First-principles data

We ran RPBE//rev-vdW-DF2 on the reaction Co(CO)3* → Co(CO)2* + CO* on Co/Si-terminated CoSi2(110) and found that its forward barrier E_a,fwd, referenced to the adsorbed reactant is 0.30 eV. We ran ωB97M(2) with measured sublimation enthalpies and rev-vdW-DF2's formation energy of the solid on the reaction Ni(PF3)4(g) + SiHCl3(g) + H2(g) → NiSi(s) + 4 PF3(g) + 3 HCl(g) (remark: the same calculation in ωB97M-V missed its lab check) and found that its ΔH(298 K) of reaction is 4.92 eV. We ran DFT (r2SCAN) on the Si vacancy on the Si termination of I4/mmm-phase Pt2Si(001) (bulk-truncated surface, most stable termination) (remark: this method missed its lab check on pure metals' adatoms; this ideal face wouldn't be stable in equilibrium) and found that its migration energy barrier is 1.43 eV. We ran DFT (r2SCAN) on hydrogen interstitial (H_i) in amorphous Ga2O3 (q = -1, O–H group with O–Ga = 1.86, 1.91 Å and H···O = 1.68 Å to the next O) (remark: a learned potential made the glass; this method's wavenumbers just missed their lab check) and found that its O-H stretching frequency in the harmonic approximation is 3153 cm^-1, its r(O–H) is 0.991 Å and its H Bader charge is 0.65 e. We ran r2SCAN + Landauer transport on the W-decorated Σ13(510)/[001] STGB in bcc-Mo (solute in place of Mo, solute density per area 1.32 nm⁻²) (remark: this method missed its lab check on pure metals' clean boundaries; the solute hardly binds there; the solute's site lies off the boundary plane; may not be converged) and found that its segregation-induced change in GB specific resistance is 0.011 fΩ m², its resistance–area product (RA) is 0.599 fΩ m², its mean electron reflectivity is 42.5 % and its Landauer–Büttiker conductance per unit area is 0.7100 ×10¹⁵ S/m². We ran DFT (r2SCAN) on a Ga atom (bonded to 4 O; 3.20 Å from the defect) at interstitial H (charge -1; as H on metal; nearest metals Zn at 1.7 Å, Zn at 1.7 Å, Ga at 2.5 Å, Zn at 3.0 Å and Ga at 3.2 Å) in a-InGaZnO (In:Ga:Zn = 1:1:2) (remark: not checked against measurements; a learned potential made the glass; usually not the lowest form at this charge; without the cell's charged background, about 0.2 eV higher per unit of positive charge; with the core hole its sign may differ) and found that its initial-state contribution to the Ga 1s binding energy shift from the average over Ga atoms in the defect-free film is 0.25 eV and its defect-induced initial-state shift in the Ga 1s binding energy of the same atom is -0.03 eV. When an H atom (neighbours Ga at 1.64 Å (which has 4 O), Zn at 1.76 Å (4 O); nearest O at 2.50 and 2.52 Å) at interstitial H (charge -1; as H on metal; nearest metals Ga at 1.6 Å, Zn at 1.8 Å, Ga at 3.0 Å, Ga at 3.3 Å and Zn at 3.4 Å) in a-InGaZnO (In:Ga:Zn = 1:3:2) is calculated with LAK on r2SCAN geometries (remark: such values missed their lab check, which had only other elements; a learned potential made the glass; usually not the lowest form at this charge), the ²H quadrupole coupling C_Q (eQV_zz/h) is 0.084 MHz and the EFG asymmetry parameter η is 0.17. When the reaction Si-H + HCl → Si-Cl + H2 of one molecule with one Si-H bond in a-SiC:H with 42 at.% H (modeled as Si40C44H60) (search over bonds of this kind, lowest result) is calculated with rev-vdW-DF2 on r2SCAN+rVV10 geometries (remark: barely checked against measurements; the glass is a bond-switching model; probably about 0.2 eV too low, to judge by coupled cluster on molecules), the relative TS energy ΔE_TS (w.r.t. the gas-phase reactant and guest-free glass) is 0.67 eV. We ran LAK on r2SCAN geometries on zinc-blende SiC (3C, F-43m) with 3.12% Te substitution on the Si sublattice (1.5×10²¹ dopants/cm³) (neutral impurities periodically arranged on sites of -43m symmetry, undoped crystal's r2SCAN cell dimensions, no spin-orbit interaction) (remark: not checked against measurements; another form is close in energy, and other methods may prefer it) and found that its Fermi level position above the conduction band edge of the undoped host in the rigid-band approximation (RBA) at the same electron count is 0.940 eV and its g(E_F) of the undoped host in the rigid-band model at equal electron concentration is 5.6e+21 per eV per cm³. We ran r2SCAN ΔSCF on an O atom (neighbours In at 2.12 Å (which has 5 O), In at 2.20 Å (6 O), In at 2.31 Å (6 O), In at 2.33 Å (5 O)) in amorphous In-Ga mixed oxide with a molar In-to-Ga ratio of 2:1 (undefected host, quenched structure no. 1) (remark: not checked against measurements; a learned potential made the glass) and found that its O 1s BE shift vs. mean O BE of the defect-free film is -0.16 eV. We ran r2SCAN+rVV10 on rev-vdW-DF2 geometries on an ordered monolayer of the thiol C4H10S (R-SH → RS* + ½ H2, R = butyl) on (0001) face of bare ruthenium (surface density 5.29 molecules per nm², 1 in each cell) (remark: not checked against measurements) and found that its grafting energy per molecule from the vapour onto the ungrafted surface (favourable when negative) is -2.57 eV and its work function of the unfunctionalized surface is 5.16 eV. When an O atom (bonded to 4 In; 3.09 Å from the defect) at an O vacancy (charge +2; the missing O was bonded to 3 In; nearest metals In at 2.5 Å, In at 2.9 Å, In at 3.2 Å, In at 3.6 Å and In at 3.8 Å) in amorphous In2O3 is calculated with DFT (r2SCAN) (remark: such values missed their lab check; a learned potential made the glass; includes a lasting rearrangement of the glass), the ¹⁷O NMR quadrupolar coupling parameter C_Q is 1.79 MHz and the EFG asymmetry parameter η is 0.21. We ran hybrid DFT (HSE06) on vanadium incorporated on the Si sublattice in alpha-quartz silicon(IV) oxide [P3221] (charge -1, spin 1, about C2 symmetry, nucleus: Si with 4 O at 1.58 to 1.63 Å, 3.16 Å from the atom with the most spin, mean of 2 alike, the lower in isotropic coupling's size of 2 such) and found that its Voronoi spin population of the atom is 0.004 electrons, its integrated s spin density inside the atomic PAW sphere is 0.001 electrons, its l = 1 component of the spin population in the atom's PAW sphere is 0.002 electrons and its integrated d spin density inside the atomic PAW sphere is 0.001 electrons. We ran HSE06 on r2SCAN geometries on Mn_Ga substitutional defect at a 30° Shockley partial with As core in gallium monoarsenide (GaAs) [F-43m] (Burgers vector 1/6⟨112⟩, line along ⟨110⟩, glide plane (111), core structure: glide set, with its core atoms paired along the line, one defect per 16.0 Å of line) (remark: the same calculation in r2SCAN missed its lab check in Si; includes the potential of a charged line, which depends on the cell) and found that its binding energy to the dislocation in charge state -1 (positive = attractive) is 0.56 eV. We ran ωB97M-V//ωB97X-D3(BJ) on gaseous nPrCOOH (name: butyric acid) and found that its vertical ionization potential is 10.56 eV. We ran optB88-vdW//rev-vdW-DF2 on CCF2 adsorbed on Ir(111) (remark: the same calculation in rev-vdW-DF2 missed its lab check) and found that its ΔE_form with CH4, HF and H2 gases as the energy reference is 3.01 eV. When a surface Ta atom (bonded to 5 N, and to O of the adsorbate; 0.6 Å below the adsorbate-free surface's top heavy atom) beside reacted acetic acid (split into C2H3O (on Ta) and OH (on Ta)) on bare cubic TaN(100), distorted (coverage 0.65 per nm²) is calculated with r2SCAN ΔSCF on r2SCAN+rVV10 geometries (remark: its lab check passed, but had no case like this; the thin slab distorts; the surface is metastable, as it has a lower form; the slab is probably too thin, so it may be 0.4 eV off; its calibration, in a metal, may not carry over; other products may be lower), the Ta 4f7/2 core-level binding energy (CLBE, Fermi-level reference, aligned to one measured peak) is 23.89 eV. We ran ωB97M-V/SMD//B3LYP-D4 with no outer waters on the Sn(C3H2O4)(OH)4²⁻ ion in water solution (octahedral, singlet, ligand bound by 2 carboxyl O; ligand, in any protonation state: malonate) and found that its WBI_min(Sn–O_carboxyl) is 0.36, its maximum Sn–O(carboxyl) Wiberg bond index (WBI) is 0.37, its smallest WBI between Sn and coordinated OH⁻ is 0.54 and its maximum Sn–OH Wiberg bond index is 0.55. We ran ωB97M-V without VV10//ωB97X-D3(BJ) on gaseous SnCl3(StBu) (name: (tert-butanethiolato)trichlorotin) and found that its electric dipole moment is 3.89 D. We ran ωB97M-V//ωB97X-D3(BJ) on the bimolecular gas-phase insertion step SiH2 + SiCl(CH3)3 → CH3SiH2SiCl(CH3)CH3 and found that its Eckart tunnelling factor κ at 100 °C for the highest TS is 1.1, its Eckart tunnelling factor κ at 200 °C for the highest TS is 1, its Eckart tunnelling factor κ at 300 °C for the highest TS is 1 and its Eckart tunnelling factor κ at 400 °C for the highest TS is 1. When [Fe(H2O)6]³⁺(aq) + C3H4N2(aq) ⇌ [Fe(C3H4N2)(H2O)5]³⁺(aq) + H2O (ligand, in any protonation state: pyrazole) is calculated with ωB97M-V/C-PCM//B3LYP-D4 with no outer waters (remark: the same calculation in ωB97M-V/SMD missed its lab check), the log10 of the stability constant at 25 °C is 5.9. When P21/c Hf0.5Zr0.5O2 with 3.12% of the cations replaced by Mg, charge-balanced by O vacancies at 1.56% site concentration (in-plane lattice fixed to the polar phase's (001) plane at -1% biaxial strain, most stable orientation of this phase, one Zr16Hf15MgO63 special quasirandom structure) is calculated with DFT (LDA) (remark: not checked against measurements), the shortest pseudocubic lattice parameter is 4.946 Å, the intermediate-length cell edge in the pseudocubic setting is 5.136 Å and the longest cell edge in the pseudocubic setting is 5.267 Å. We ran DFT-PBEsol on wurtzite GaN with Er on 41.7% of the cation sites (stress-free, one quasi-random Ga28Er20N48 cell) (remark: not checked against measurements) and found that its ε_11^S (static, ⊥ c) is 11.88 and its static dielectric constant along c at fixed strain is 14.75. When a Zn atom (bonded to 4 O; 3.47 Å from the defect) at an O vacancy (charge +2; the missing O was bonded to 2 In and 2 Zn; nearest metals In at 1.6 Å, Zn at 2.8 Å, In at 2.8 Å, Zn at 3.2 Å and Zn at 3.2 Å) in amorphous In-Zn mixed oxide with a molar In-to-Zn ratio of 1:3 is calculated with DFT (r2SCAN) (remark: not checked against measurements; a learned potential made the glass; includes a lasting rearrangement of the glass; without the cell's charged background, about 0.2 eV higher per unit of positive charge; with the core hole its sign may differ), the initial-state contribution to the Zn 1s binding energy shift from the average over Zn atoms in the defect-free film is -0.30 eV and the defect-induced initial-state shift in the Zn 1s binding energy of the same atom is -0.23 eV. We ran ωB97M-V/C-PCM//B3LYP-D4 on Si–O bond cleavage in Si(OSiH3)(OH)2-OH (a cluster model of SiO2) by HF together with H3O⁺ in aqueous solution (associative reaction path, 1 M etchant as a preformed complex, 3 added explicit waters) (remark: this method missed its lab check) and found that its ΔG(separated reactants → reactant complex) at 25 °C is 27.0 kJ mol⁻¹, its Gibbs free energy of the first transition state (Si-F bond formation and 3 H transfers) relative to the separated reactants at 25 °C is 72.3 kJ mol⁻¹, its G_rel of the intermediate (adduct, 25 °C, separated reactants as reference) is 17.8 kJ mol⁻¹, its Gibbs energy at 25 °C of the second transition state, where the silicon–oxygen bond breaks, referenced to infinitely separated reactants is 22.7 kJ mol⁻¹ and its ΔG(separated reactants → product complex) at 25 °C is -10.9 kJ mol⁻¹. We ran DFT (LDA) on non-polar orthorhombic (Pbcn) HfO2 with Ta on 6.25% of the cation sites and N on 3.12% of the anion sites (stress-free, one quasi-random Hf30Ta2O62N2 cell) (remark: not checked against measurements) and found that its shortest pseudocubic lattice parameter is 4.875 Å, its intermediate-length cell edge in the pseudocubic setting is 5.139 Å and its longest cell edge in the pseudocubic setting is 5.646 Å. We ran B2GP-PLYP-D3(BJ)//ωB97X-D3(BJ) on the gas-phase dissociative electron attachment e⁻ + RuBr2(CO)4 → RuBr(CO)4 + Br⁻ (remark: not checked against measurements) and found that its 0 K thermochemical threshold energy is -0.57 eV. When the metathesis reaction RhCl3 + AlH3 → RhHCl2 + AlH2Cl in the gas phase is calculated with PBE0-D3(BJ)//ωB97X-D3(BJ) (remark: not checked against measurements; a ground state's spin is unsure), the H(products) − H(reactants) at 298 K is -188.4 kJ mol⁻¹. We ran DFT (r2SCAN) on a vacancy of Ga next to a vacancy of N in wurtzite GaN [P63mc] (net spin 0 μB at charge 0 and 1 μB at charge -1) (remark: a lower electronic state was found; the carrier changes its orbital on the way; such barriers missed their lab check, and real ones can be far lower) and found that its Marcus-theory energy barrier to electron capture, initial charge 0 is 0.04 eV, its ΔE_b for hole capture, q = -1 (classical, from potential energy curves along the configuration coordinate) is 0.02 eV and its hole capture barrier from Marcus theory (initial charge state -1) is 0.02 eV. When an ordered monolayer of the alcohol C18H38O (R-OH → RO* + H*, R = octadecyl, H* on a surface anion) on pristine (-111) facet of monoclinic-phase ZrO2 (surface density 4.51 molecules per nm², 2 in each cell) is calculated with r2SCAN+rVV10 on rev-vdW-DF2 geometries (remark: this kind of calculation missed its lab check; such changes were mostly too negative; protons moved, so the layer isn't quite the equation's product), the vacuum level shift ΔE_vac on coating, excluding band bending is -1.22 eV. We ran r2SCAN + Kubo-Greenwood on PBEsol geometries on randomly located oxygen interstitial defects (O_i) in cobalt metal (Co) [P63/mmc] (concentration of 6.2 per 100 lattice sites, magnetic moments initialized parallel, no lattice vibrations, isotropic average) (remark: not checked against measurements; this functional tends to overestimate metals' moments) and found that its residual resistivity ρ_↑ of the spin channel parallel to the initial magnetic moments is 92 μΩ cm and its spin-down residual resistivity (spin antiparallel to the initial moments) is 140 μΩ cm. We ran optB88-vdW//rev-vdW-DF2 on atomic H adlayer on Si-terminated tetragonal WSi2(112) (supercell area of 1.24 nm²) (remark: not checked against measurements; lies above a mixture of thinner and denser layers in rev-vdW-DF2) and found that its average formation energy per adsorbed species at 14.5 per square nanometre, relative to H2 in the gas phase is -0.20 eV.